Calculated properties

formula  symmetry  method  energy of mixing from HfS2 and HfSe2 in the P-3m1 structure [meV/atom]
HfSeS  C2/m  PBE+D3(BJ)  -0.039